Computed values

Q: What does PBE give for a neutral Si-on-Co antisite defect (Si_Co) in CaF2-type cobalt disilicide (24-atom cell)?
A: The N(E) within ~0.4 eV of E_F is 0.264 states/eV per atom.

Task: estimate the PBE result for Fe3Pt2Ni3 in P-4m2.
Answer: N(E) within ~0.4 eV of E_F 0.974 states/eV per atom, spin polarization around the Fermi energy -51.43 % and max. atomic spin moment m_s 2.890 μB

Task: estimate the PBE result for a Zr substitutional on Ti (Zr_Ti) (site 2 of 3) in Ti3TaSi4 in Pmmm, no. 47 (16.7% Zr).
Answer: N(E) within ~0.4 eV of E_F 0.579 states/eV per atom

Task: estimate the r2SCAN+D3(BJ) result for WTe2 in Pmn21.
Answer: N(E) within ~0.4 eV of E_F 0.224 states/eV per atom

Task: estimate the PBE+D3(BJ) result for a neutral Te-on-Se antisite defect (Te_Se) in ordered Ta0.5Nb0.5SeTe in P-6m2, no. 187 (24-atom cell) (remark: doubtful).
Answer: N(E) within ~0.4 eV of E_F 0.763 states/eV per atom

Q: What does PBE give for Ta3NbSi4C8 in I-4m2?
A: The N(E) within ~0.4 eV of E_F is 0.515 states/eV per atom.

Task: estimate the PBE+D3(BJ) result for TaHfSe2Te2 in Pm, no. 6.
Answer: N(E) within ~0.4 eV of E_F 0.447 states/eV per atom

Q: What does LDA give for a neutral B-on-Ru antisite in RuB2 in Pmmn (24-atom cell)?
A: The N(E) within ~0.4 eV of E_F is 0.248 states/eV per atom.

Q: What does PBE give for PdMnSi in P-62m, no. 189?
A: The N(E) within ~0.4 eV of E_F is 0.451 states/eV per atom, the spin polarization around the Fermi energy is -50.08 % and the max. atomic spin moment m_s is 3.023 μB.

Task: estimate the LDA result for CuInSn2O6 in R3.
Answer: N(E) within ~0.4 eV of E_F 0.138 states/eV per atom

Task: estimate the LDA result for Zn substituting for Al (site 2 of 2) in In4Al2N5P in Cm (1 in 4) (remark: doubtful).
Answer: N(E) within ~0.4 eV of E_F 0.044 states/eV per atom

Q: What does PBE give for a Sc substitutional on Ta (Sc_Ta) in ordered Ta0.5Nb0.5C in P3m1, no. 156 (1 in 9)?
A: The N(E) within ~0.4 eV of E_F is 0.713 states/eV per atom.

Task: estimate the LAK result for Ti4V3MoN4 in Pmm2.
Answer: N(E) within ~0.4 eV of E_F 0.602 states/eV per atom

Task: estimate the r2SCAN result for a neutral Ta vacancy (next to 5 Al, 7 Cu and 4 Ta) in TaCuAl in Amm2 (36-atom cell).
Answer: N(E) within ~0.4 eV of E_F 0.500 states/eV per atom

Task: estimate the PBE result for ordered ScNbAl0.5Ga1.5Sb2 in Cm, no. 8.
Answer: N(E) within ~0.4 eV of E_F 0.431 states/eV per atom

Task: estimate the PW91 result for a Zn substitutional on Al (Zn_Al) in Al2Li3 in R-3m, no. 166 (25% Zn).
Answer: N(E) within ~0.4 eV of E_F 0.243 states/eV per atom

Task: estimate the PBEsol result for C substituting for Co in Co in Fm-3m (1 in 27).
Answer: N(E) within ~0.4 eV of E_F 1.111 states/eV per atom, spin polarization around the Fermi energy -55.88 %, total spin magnetic moment of the cell 39.57 μB and max. atomic spin moment m_s 1.674 μB

Q: What does LDA give for a neutral B-on-Ru antisite (site 2 of 2) in OsRu3B8 in Amm2 (36-atom cell)?
A: The N(E) within ~0.4 eV of E_F is 0.234 states/eV per atom.

Q: What does LDA give for a Sb substitutional on Ge (Sb_Ge) (site 2 of 3) in ordered Ge0.875Si0.125 in R3, no. 146 (14.3% Sb)?
A: The N(E) within ~0.4 eV of E_F is 0.324 states/eV per atom.

Task: estimate the r2SCAN result for TiMoCN in P3m1.
Answer: N(E) within ~0.4 eV of E_F 0.185 states/eV per atom, spin polarization around the Fermi energy 2.99 % and max. atomic spin moment m_s 0.734 μB

Q: What does optB88-vdW give for P substituting for Se in WTiSe2Te2 in P-6m2 (12.5% P)?
A: The N(E) within ~0.4 eV of E_F is 0.534 states/eV per atom.

Task: estimate the AM05 result for Au substituting for Ag in Na3AgIn2 in Fd-3m (1 in 4).
Answer: N(E) within ~0.4 eV of E_F 0.349 states/eV per atom

Q: What does r2SCAN give for a neutral vacant Ir site (Va_Ir) in Ir3CaSrO8 in R3m, no. 160 (26-atom cell)?
A: The N(E) within ~0.4 eV of E_F is 0.591 states/eV per atom.

Task: estimate the WC result for a Sn substitutional on Hf (Sn_Hf) in Zr2HfN3 in P-3m1, no. 164 (1 in 4).
Answer: N(E) within ~0.4 eV of E_F 0.320 states/eV per atom